DFT results

With RPBE on rescaled PBEsol geometries, we obtain for nickel in Fm-3m, cubic (remark: not checked against measurements) an area-normalised bulk conductance in the ballistic limit ([100] direction, 300 K) of 1.76 ×10¹⁵ S/m².
Calculations on Ta2Si in I4/mcm with PBEsol on rescaled r²SCAN geometries (remark: not checked against measurements) yield an area-normalised bulk conductance in the ballistic limit ([100] direction, 300 K) of 0.395 ×10¹⁵ S/m².
With RPBE on rescaled r²SCAN geometries, we obtain for Ni₂Al₃ in P-3m1, trigonal (remark: not checked against measurements) an area-normalised bulk conductance in the ballistic limit ([0001] direction, 300 K) of 0.449 ×10¹⁵ S/m².
Calculations on OsAl in Pm-3m, cubic with PBEsol on rescaled r²SCAN geometries (remark: not checked against measurements) yield an area-normalised bulk conductance in the ballistic limit ([011] direction, 300 K) of 1.37 ×10¹⁵ S/m².